Computed values

[PBEsol ΔSCF on HSE06 geometries] Al2O3/SiO2 on Si(001), O atom (bonded to 2 Si at 1.61 to 1.64 Å with an angle of 128°; 1.7 Å into the amorphous SiO2 from the Si/SiO2 interface at the channel's lower face) in a stack (remark: atoms' shifts narrowly missed their lab check; one small model of the interface): shift in oxygen 1s binding energy from the average for atoms inside the amorphous SiO2 layer atop the channel = -0.41 eV, initial-state contribution to the O 1s core-level shift relative to the mean line position inside the amorphous SiO2 on the upper face of the channel = -0.12 eV, total minus initial-state O 1s core-level shift, both relative to the mean line inside the amorphous SiO2 on the channel's upper face = -0.29 eV
[HSE06] tetragonal (P42/nmc) phase of ZrO2 doped with Mg on 3.12% of cation sites, with 1.56% of the O sites vacant for charge compensation, fully relaxed Zr31MgO63 supercell, one special quasi-random structure (remark: not checked against measurements): computed band gap Eg (counting any defect levels) = 5.67 eV
[PBE0-D3(BJ)/SMD//B3LYP-D4] the aqueous cleavage of the Ge-Ge bond of Ge(GeH3)(OH)2-GeH3 (a cluster model of germanium) by water (helped by HF), 3 further explicit waters, etchant at 1 mol/L, an alternative to the lowest path found, direct path with no adduct (remark: this method missed its lab check; ωB97M-V's barriers for Ge and SiGe are far above those from measured etch rates): largest free energy barrier at 25 °C measured from the reactants or any preceding minimum = 144.5 kJ mol⁻¹
[RPBE//rev-vdW-DF2] SiClI(a) → SiCl(a) + I(a) on the Si-terminated (112) face of the tetragonal polymorph of WSi2 (remark: not checked against measurements): reaction energy for separately adsorbed reactants and products = -0.40 eV
[a collision-limit estimate on PBE0-D3(BJ)] gas-phase reaction In(guan)3 → In(guan)2 + guan, guan: N,N'-diisopropyl-2-dimethylamidoguanidinato (remark: not checked against measurements): upper-limit estimate of log10(k∞ / s⁻¹) at T = 200 °C = -12.1, upper-limit estimate of log10(k∞ / s⁻¹) at T = 300 °C = -6.0, upper-limit estimate of log10(k∞ / s⁻¹) at T = 400 °C = -1.7
[PBE0-D3(BJ)] gas-phase reaction ZnMe(NMe2) → ZnMe + NMe2: Zn-N bond length to the leaving ligand in the reactant = 1.806 Å, total Mayer-Wiberg bond order to the leaving ligand = 0.46, relaxed stretching force constant of the bond being broken = 346 N/m, net charge on the dissociating ligand in the undissociated reactant from Bader analysis = -0.56 e, De (frozen fragment geometries) = 290 kJ mol⁻¹
[r2SCAN+rVV10] monoclinic (P21/c) ZrO2 with Al on 6.25% of the cation sites and F on 3.12% of the anion sites, stress-free, one quasi-random Zr30Al2O62F2 cell: F effective coordination number = 2.4, mean interatomic distance from F to its bonded neighbors = 2.119 Å
[scalar-relativistic LDA] O + Ba system (two neutral atoms in free space), lowest electronic state found, head-on collision, vs. center-of-mass energy (remark: not checked against measurements): r_min at 1 eV = 1.390 Å, r_min at 3 eV = 1.353 Å, r_min at 10 eV = 1.261 Å, r_min at 30 eV = 1.119 Å, r_min at 100 eV = 0.917 Å, r_min at 300 eV = 0.699 Å
[ωB97M-V//ωB97X-D3(BJ)] electron-induced dipolar dissociation of gaseous (SiF3)2O into F⁻ and rearranged SiF3OSiF2⁺, parent molecule: hexafluorodisiloxane (remark: not checked against measurements): Eth (thermochemical, 0 K) = 11.90 eV
[r2SCAN] missing O atom with N added, near the boundary of amorphous Al2O3 on amorphous InGaZnO4, d_int = 6.4 Å (in a-InGaZnO4, from interface #1) (remark: one site in one model; a metastable level in HSE06; the glass itself may hold the carrier; the same calculation in HSE06 missed its lab check): Fermi level above the amorphous InGaZnO4 VBM at which charge states 0 and -1 have equal formation energy = 0.67 eV
[HISS] Al_Ga+H near the a-SiO2/a-InGaZnO4 interface (model 2), d_int = 6.4 Å (in a-InGaZnO4, from interface #1) (remark: one site in one model; not checked against measurements): H binding energy with EF at the valence band edge of a-InGaZnO4 (free-atom reference, positive = bound) = 6.46 eV, energy gain on capture of a free H atom (positive if bound), Fermi level at the centre of the a-InGaZnO4 gap = 4.68 eV, binding energy of H relative to a free H atom (positive if bound), Fermi level at the CBM of amorphous InGaZnO4 = 2.91 eV
[r2SCAN on r2SCAN+rVV10 geometries] non-crystalline SiCN hydrogenated to 39 at.% H (cell formula Si36N22C28H54), reaction Si-C + H2 → Si-H + H-C of one molecule with one Si-C bond, one typical bond, r(Si–C) = 1.92 Å, CN(attacked Si) = 2 N + 2 C, CN(leaving C) = 4 Si, θ at C = 98°, 106°, 108° relative to the bond (remark: the same calculation in r2SCAN+rVV10 missed its lab check on reaction energies; the glass is a bond-switching model): E(product) − E(empty glass) − E(free molecule) = 1.29 eV